Computed values

layered perovskite strontium orthotitanate / r²SCAN shifted to the HSE06 gap / lowest photon energy with direct absorption coefficient α_dir ≥ 1 μm⁻¹: 3.84 eV / calculated onset energy in excess of the band gap Eg: 0.32 eV / lowest photon energy with direct absorption coefficient α_dir ≥ 10 μm⁻¹: 4.61 eV / direct absorption coefficient at 589 nm: 0.00 per μm / maximum theoretical PV efficiency for a 0.5-micrometer-thick absorber (direct absorption only): 0.2 %
trigonal uranium(IV) phosphite (U(HPO3)2) (P-3m1) / r²SCAN+rVV10 shifted to the HSE06 gap / lowest photon energy with direct absorption coefficient α_dir ≥ 1 μm⁻¹: 3.47 eV / calculated onset energy in excess of the band gap Eg: 0.10 eV / lowest photon energy with direct absorption coefficient α_dir ≥ 10 μm⁻¹: 6.55 eV / direct absorption coefficient at 589 nm: 0.00 per μm / maximum theoretical PV efficiency for a 0.5-micrometer-thick absorber (direct absorption only): 0.7 %
orthorhombic Ni2NbBO6 (Pnma) / r²SCAN+U shifted to the HSE06 gap / lowest photon energy with direct absorption coefficient α_dir ≥ 1 μm⁻¹: 4.43 eV / calculated onset energy in excess of the band gap Eg: 0.02 eV / lowest photon energy with direct absorption coefficient α_dir ≥ 10 μm⁻¹: 4.63 eV / direct absorption coefficient at 589 nm: 0.00 per μm / maximum theoretical PV efficiency for a 0.5-micrometer-thick absorber (direct absorption only): 0.0 %
tetragonal Rb3Cd2Cl7 (I4/mmm) / r²SCAN+rVV10 shifted to the HSE06 gap / lowest photon energy with direct absorption coefficient α_dir ≥ 1 μm⁻¹: 4.55 eV / calculated onset energy in excess of the band gap Eg: 0.62 eV / lowest photon energy with direct absorption coefficient α_dir ≥ 10 μm⁻¹: 6.04 eV / direct absorption coefficient at 589 nm: 0.00 per μm / maximum theoretical PV efficiency for a 0.5-micrometer-thick absorber (direct absorption only): 0.0 %
monoclinic CaLaCrSnO6 (Pc) / r²SCAN+U shifted to the HSE06 gap / lowest photon energy with direct absorption coefficient α_dir ≥ 1 μm⁻¹: 4.37 eV / calculated onset energy in excess of the band gap Eg: 0.46 eV / lowest photon energy with direct absorption coefficient α_dir ≥ 10 μm⁻¹: 5.90 eV / direct absorption coefficient at 589 nm: 0.00 per μm / maximum theoretical PV efficiency for a 0.5-micrometer-thick absorber (direct absorption only): 0.0 %
SrFeCmO4 (I4mm) / r²SCAN+U shifted to the HSE06 gap / lowest photon energy with direct absorption coefficient α_dir ≥ 1 μm⁻¹: 3.79 eV / calculated onset energy in excess of the band gap Eg: 0.15 eV / lowest photon energy with direct absorption coefficient α_dir ≥ 10 μm⁻¹: 4.19 eV / direct absorption coefficient at 589 nm: 0.00 per μm / maximum theoretical PV efficiency for a 0.5-micrometer-thick absorber (direct absorption only): 0.4 %
BIBO (bismuth triborate) / r²SCAN shifted to the HSE06 gap / lowest photon energy with direct absorption coefficient α_dir ≥ 1 μm⁻¹: 5.85 eV / calculated onset energy in excess of the band gap Eg: 0.56 eV / lowest photon energy with direct absorption coefficient α_dir ≥ 10 μm⁻¹: 6.00 eV / direct absorption coefficient at 589 nm: 0.00 per μm / maximum theoretical PV efficiency for a 0.5-micrometer-thick absorber (direct absorption only): 0.0 %
triclinic C12H12BN8O4PbRe (P-1) / r²SCAN+rVV10 shifted to the HSE06 gap / lowest photon energy with direct absorption coefficient α_dir ≥ 1 μm⁻¹: 4.49 eV / calculated onset energy in excess of the band gap Eg: 0.21 eV / lowest photon energy with direct absorption coefficient α_dir ≥ 10 μm⁻¹: 5.20 eV / direct absorption coefficient at 589 nm: 0.00 per μm / maximum theoretical PV efficiency for a 0.5-micrometer-thick absorber (direct absorption only): 0.0 %
ilmenite-type NaMgCl3 / r²SCAN shifted to the HSE06 gap / lowest photon energy with direct absorption coefficient α_dir ≥ 1 μm⁻¹: 6.79 eV / calculated onset energy in excess of the band gap Eg: 0.01 eV / lowest photon energy with direct absorption coefficient α_dir ≥ 10 μm⁻¹: 7.48 eV / direct absorption coefficient at 589 nm: 0.00 per μm / maximum theoretical PV efficiency for a 0.5-micrometer-thick absorber (direct absorption only): 0.0 %
high-pressure uranium(VI) oxide / r²SCAN shifted to the HSE06 gap / lowest photon energy with direct absorption coefficient α_dir ≥ 1 μm⁻¹: 3.85 eV / calculated onset energy in excess of the band gap Eg: 0.07 eV / lowest photon energy with direct absorption coefficient α_dir ≥ 10 μm⁻¹: 4.00 eV / direct absorption coefficient at 589 nm: 0.00 per μm / maximum theoretical PV efficiency for a 0.5-micrometer-thick absorber (direct absorption only): 0.2 %
LiSc(BH4)4 (Ccc2) / r²SCAN shifted to the HSE06 gap / lowest photon energy with direct absorption coefficient α_dir ≥ 1 μm⁻¹: 6.35 eV / calculated onset energy in excess of the band gap Eg: 0.20 eV / lowest photon energy with direct absorption coefficient α_dir ≥ 10 μm⁻¹: 6.46 eV / direct absorption coefficient at 589 nm: 0.00 per μm / maximum theoretical PV efficiency for a 0.5-micrometer-thick absorber (direct absorption only): 0.0 %
monoclinic K2LaBiS4 (P2/m) / r²SCAN+rVV10 shifted to the HSE06 gap / lowest photon energy with direct absorption coefficient α_dir ≥ 1 μm⁻¹: 3.05 eV / calculated onset energy in excess of the band gap Eg: 0.28 eV / lowest photon energy with direct absorption coefficient α_dir ≥ 10 μm⁻¹: 3.63 eV / direct absorption coefficient at 589 nm: 0.00 per μm / maximum theoretical PV efficiency for a 0.5-micrometer-thick absorber (direct absorption only): 3.9 %
Rb2TlPuCl6 (P21/c) / r²SCAN+rVV10 shifted to the HSE06 gap / lowest photon energy with direct absorption coefficient α_dir ≥ 1 μm⁻¹: 4.26 eV / calculated onset energy in excess of the band gap Eg: 0.71 eV / lowest photon energy with direct absorption coefficient α_dir ≥ 10 μm⁻¹: 6.11 eV / direct absorption coefficient at 589 nm: 0.00 per μm / maximum theoretical PV efficiency for a 0.5-micrometer-thick absorber (direct absorption only): 0.1 %
orthorhombic Li2Mg3F8 (Cmce) / r²SCAN shifted to the HSE06 gap / lowest photon energy with direct absorption coefficient α_dir ≥ 1 μm⁻¹: 9.46 eV / calculated onset energy in excess of the band gap Eg: 0.12 eV / lowest photon energy with direct absorption coefficient α_dir ≥ 10 μm⁻¹: 10.14 eV / direct absorption coefficient at 589 nm: 0.00 per μm / maximum theoretical PV efficiency for a 0.5-micrometer-thick absorber (direct absorption only): 0.0 %
CsRbC2 (Pnma) / r²SCAN shifted to the HSE06 gap / lowest photon energy with direct absorption coefficient α_dir ≥ 1 μm⁻¹: 4.90 eV / calculated onset energy in excess of the band gap Eg: 0.24 eV / lowest photon energy with direct absorption coefficient α_dir ≥ 10 μm⁻¹: 5.44 eV / direct absorption coefficient at 589 nm: 0.00 per μm / maximum theoretical PV efficiency for a 0.5-micrometer-thick absorber (direct absorption only): 0.0 %
BaGa2As2O7 (R32) / r²SCAN shifted to the HSE06 gap / lowest photon energy with direct absorption coefficient α_dir ≥ 1 μm⁻¹: 5.55 eV / calculated onset energy in excess of the band gap Eg: 0.14 eV / lowest photon energy with direct absorption coefficient α_dir ≥ 10 μm⁻¹: 5.56 eV / direct absorption coefficient at 589 nm: 0.00 per μm / maximum theoretical PV efficiency for a 0.5-micrometer-thick absorber (direct absorption only): 0.0 %
monoclinic C6H5Ag2ClO5S (P21/c) / r²SCAN+rVV10 shifted to the HSE06 gap / lowest photon energy with direct absorption coefficient α_dir ≥ 1 μm⁻¹: 3.75 eV / calculated onset energy in excess of the band gap Eg: 0.15 eV / lowest photon energy with direct absorption coefficient α_dir ≥ 10 μm⁻¹: 4.02 eV / direct absorption coefficient at 589 nm: 0.00 per μm / maximum theoretical PV efficiency for a 0.5-micrometer-thick absorber (direct absorption only): 0.4 %
formic acid (CH2O2) (Pna21) / r²SCAN+rVV10 shifted to the HSE06 gap / lowest photon energy with direct absorption coefficient α_dir ≥ 1 μm⁻¹: 7.23 eV / calculated onset energy in excess of the band gap Eg: 0.29 eV / lowest photon energy with direct absorption coefficient α_dir ≥ 10 μm⁻¹: 7.86 eV / direct absorption coefficient at 589 nm: 0.00 per μm / maximum theoretical PV efficiency for a 0.5-micrometer-thick absorber (direct absorption only): 0.0 %
rhombohedral lutetium carbodiimide (Lu2(CN2)3) (R-3c) / r²SCAN shifted to the HSE06 gap / lowest photon energy with direct absorption coefficient α_dir ≥ 1 μm⁻¹: 5.50 eV / calculated onset energy in excess of the band gap Eg: 0.08 eV / lowest photon energy with direct absorption coefficient α_dir ≥ 10 μm⁻¹: 5.50 eV / direct absorption coefficient at 589 nm: 0.00 per μm / maximum theoretical PV efficiency for a 0.5-micrometer-thick absorber (direct absorption only): 0.0 %
C22H28K2O14 (P-1) / r²SCAN+rVV10 shifted to the HSE06 gap / lowest photon energy with direct absorption coefficient α_dir ≥ 1 μm⁻¹: 3.95 eV / calculated onset energy in excess of the band gap Eg: 0.00 eV / lowest photon energy with direct absorption coefficient α_dir ≥ 10 μm⁻¹: 4.20 eV / direct absorption coefficient at 589 nm: 0.00 per μm / maximum theoretical PV efficiency for a 0.5-micrometer-thick absorber (direct absorption only): 0.0 %
K3U4O12 (R-3m) / r²SCAN+U shifted to the HSE06 gap / lowest photon energy with direct absorption coefficient α_dir ≥ 1 μm⁻¹: 4.49 eV / calculated onset energy in excess of the band gap Eg: 1.58 eV / lowest photon energy with direct absorption coefficient α_dir ≥ 10 μm⁻¹: 4.62 eV / direct absorption coefficient at 589 nm: 0.00 per μm / maximum theoretical PV efficiency for a 0.5-micrometer-thick absorber (direct absorption only): 0.4 %
monoclinic Tb(SO4)(OH) (P21/c) / r²SCAN shifted to the HSE06 gap (remark: 4f levels left out) / lowest photon energy with direct absorption coefficient α_dir ≥ 1 μm⁻¹: 7.75 eV / calculated onset energy in excess of the band gap Eg: 0.18 eV / lowest photon energy with direct absorption coefficient α_dir ≥ 10 μm⁻¹: 7.99 eV / direct absorption coefficient at 589 nm: 0.00 per μm / maximum theoretical PV efficiency for a 0.5-micrometer-thick absorber (direct absorption only): 0.0 %
tetragonal lanthanum oxyfluoride / r²SCAN shifted to the HSE06 gap / lowest photon energy with direct absorption coefficient α_dir ≥ 1 μm⁻¹: 6.64 eV / calculated onset energy in excess of the band gap Eg: 0.27 eV / lowest photon energy with direct absorption coefficient α_dir ≥ 10 μm⁻¹: 6.78 eV / direct absorption coefficient at 589 nm: 0.00 per μm / maximum theoretical PV efficiency for a 0.5-micrometer-thick absorber (direct absorption only): 0.0 %
triclinic Sr(AsF6)F (P-1) / r²SCAN shifted to the HSE06 gap / lowest photon energy with direct absorption coefficient α_dir ≥ 1 μm⁻¹: 7.32 eV / calculated onset energy in excess of the band gap Eg: 0.34 eV / lowest photon energy with direct absorption coefficient α_dir ≥ 10 μm⁻¹: 8.94 eV / direct absorption coefficient at 589 nm: 0.00 per μm / maximum theoretical PV efficiency for a 0.5-micrometer-thick absorber (direct absorption only): 0.0 %
rhombohedral Cs2U(BO3)2 (R-3m) / r²SCAN+U shifted to the HSE06 gap / lowest photon energy with direct absorption coefficient α_dir ≥ 1 μm⁻¹: 3.82 eV / calculated onset energy in excess of the band gap Eg: 0.77 eV / lowest photon energy with direct absorption coefficient α_dir ≥ 10 μm⁻¹: 5.87 eV / direct absorption coefficient at 589 nm: 0.00 per μm / maximum theoretical PV efficiency for a 0.5-micrometer-thick absorber (direct absorption only): 0.5 %
LaAgW2O8 (P-1) / r²SCAN shifted to the HSE06 gap / lowest photon energy with direct absorption coefficient α_dir ≥ 1 μm⁻¹: 3.48 eV / calculated onset energy in excess of the band gap Eg: 0.35 eV / lowest photon energy with direct absorption coefficient α_dir ≥ 10 μm⁻¹: 4.02 eV / direct absorption coefficient at 589 nm: 0.00 per μm / maximum theoretical PV efficiency for a 0.5-micrometer-thick absorber (direct absorption only): 1.1 %
orthorhombic bismuth(III) oxide (Bi2O3) (Pbcn) / r²SCAN+rVV10 shifted to the HSE06 gap / lowest photon energy with direct absorption coefficient α_dir ≥ 1 μm⁻¹: 3.81 eV / calculated onset energy in excess of the band gap Eg: 0.43 eV / lowest photon energy with direct absorption coefficient α_dir ≥ 10 μm⁻¹: 3.97 eV / direct absorption coefficient at 589 nm: 0.00 per μm / maximum theoretical PV efficiency for a 0.5-micrometer-thick absorber (direct absorption only): 0.2 %
C7H7ClO2S (P21/c) / r²SCAN+rVV10 shifted to the HSE06 gap / lowest photon energy with direct absorption coefficient α_dir ≥ 1 μm⁻¹: 4.82 eV / calculated onset energy in excess of the band gap Eg: 0.01 eV / lowest photon energy with direct absorption coefficient α_dir ≥ 10 μm⁻¹: 4.84 eV / direct absorption coefficient at 589 nm: 0.00 per μm / maximum theoretical PV efficiency for a 0.5-micrometer-thick absorber (direct absorption only): 0.0 %
Mg2TiO4 (P4122) / r²SCAN shifted to the HSE06 gap / lowest photon energy with direct absorption coefficient α_dir ≥ 1 μm⁻¹: 5.36 eV / calculated onset energy in excess of the band gap Eg: 0.12 eV / lowest photon energy with direct absorption coefficient α_dir ≥ 10 μm⁻¹: 5.48 eV / direct absorption coefficient at 589 nm: 0.00 per μm / maximum theoretical PV efficiency for a 0.5-micrometer-thick absorber (direct absorption only): 0.0 %
triclinic CdSn2F6·6H2O (P-1) / r²SCAN+rVV10 shifted to the HSE06 gap / lowest photon energy with direct absorption coefficient α_dir ≥ 1 μm⁻¹: 5.48 eV / calculated onset energy in excess of the band gap Eg: 0.18 eV / lowest photon energy with direct absorption coefficient α_dir ≥ 10 μm⁻¹: 5.88 eV / direct absorption coefficient at 589 nm: 0.00 per μm / maximum theoretical PV efficiency for a 0.5-micrometer-thick absorber (direct absorption only): 0.0 %
monoclinic LiBa2GaO4 (P21/m) / r²SCAN shifted to the HSE06 gap / lowest photon energy with direct absorption coefficient α_dir ≥ 1 μm⁻¹: 5.30 eV / calculated onset energy in excess of the band gap Eg: 0.13 eV / lowest photon energy with direct absorption coefficient α_dir ≥ 10 μm⁻¹: 5.97 eV / direct absorption coefficient at 589 nm: 0.00 per μm / maximum theoretical PV efficiency for a 0.5-micrometer-thick absorber (direct absorption only): 0.0 %
tetragonal CaGa2SiN4 (I-42m) / r²SCAN shifted to the HSE06 gap / lowest photon energy with direct absorption coefficient α_dir ≥ 1 μm⁻¹: 3.54 eV / calculated onset energy in excess of the band gap Eg: 0.43 eV / lowest photon energy with direct absorption coefficient α_dir ≥ 10 μm⁻¹: 4.86 eV / direct absorption coefficient at 589 nm: 0.00 per μm / maximum theoretical PV efficiency for a 0.5-micrometer-thick absorber (direct absorption only): 0.9 %